DFT results

Ga8AsSb7 (Amm2), neutral Sb vacancy (site 2 of 4), 32-atom cell, from the pure elements | HSE06 | formation enthalpy: 3.23 eV
YRhSb (F-43m) | HSE06 | density of states within about 0.4 eV of the Fermi energy: 0.707 states/eV per atom
SrCaYAgSe4 (P2/m) | HSE06 | calculated VBM–CBM gap: 1.87 eV
cubic SrSnO<sub>3</sub> (Pm-3m) | r2SCAN | v<sub>L</sub> (polycrystal): 6.923 km s⁻¹ | polycrystalline transverse sound velocity: 4.007 km s⁻¹ | θ<sub>D</sub> from the mean sound velocity: 556.8 K
Ca<sub>5</sub>Ag<sub>4</sub>Zn, (101)-oriented film, about 7 Å thick ({510} on the underlying cubic axes), with Au for the outermost Ag | N12 | work function Φ: 3.06 eV
Y2Pt5Cu5 (Pmmm) | mBEEF | density of states within about 0.4 eV of the Fermi energy: 0.388 states/eV per atom
AgAl<sub>3</sub>AsPTe<sub>2</sub> (I2<sub>1</sub>2<sub>1</sub>2<sub>1</sub>) | HISS | calculated VBM–CBM gap: 1.61 eV
Sc<sub>2</sub>Pd<sub>2</sub>Sn (R-3m), (0001) slab, 9.8 Å film | HSE06 | density of states within about 0.2 eV of the Fermi energy: 0.603 states/eV per atom
Sr<sub>2</sub>PdAuZn<sub>2</sub> (Pmc2<sub>1</sub>) | r2SCAN | average volume per atom: 22.9 A^3/atom
CdSnO<sub>2</sub> (Pmm2), neutral cadmium vacancy (site 1 of 2), 24-atom cell | r²SCAN+D3(BJ) | avg. 1NN radial relaxation around the defect (+ outward, − inward): 0.414 Å | largest atomic shift in the host crystal: 0.946 Å
ScInTe<sub>3</sub> (Cmc2<sub>1</sub>), free-standing 2D crystal, 1 layer | HSE06 | calculated minimum direct band gap: 1.441 eV | reciprocal of the direction-averaged inverse hole effective mass: 0.235 m0
Ba2AuN (R-3m) | WC (remark: doubtful) | reciprocal of the direction-averaged inverse hole effective mass: 0.475 m0
BaCuCrTe<sub>3</sub> (P2<sub>1</sub>/m), (0 1 0) slab, 6.3 Å film | HSE06 | maximum local spin moment: 3.699 Bohr magnetons
CuGaSi<sub>2</sub>O<sub>6</sub> (R3), neutral oxygen vacancy (next to 1 Ga and 2 Si), 40-atom cell, from the pure elements | r2SCAN | formation enthalpy: 4.89 eV
In<sub>4</sub>Sn<sub>4</sub>BiSb<sub>3</sub> (P-43m) | r²SCAN+D3(BJ) (remark: doubtful) | density of states within about 0.4 eV of the Fermi energy: 0.334 states/eV per atom
CdHgSTe (I2<sub>1</sub>2<sub>1</sub>2<sub>1</sub>) | HSE06 | calculated largest spacing between adjacent energy levels near the Fermi level: 0.667 eV | calculated occupied-unoccupied gap: 0.667 eV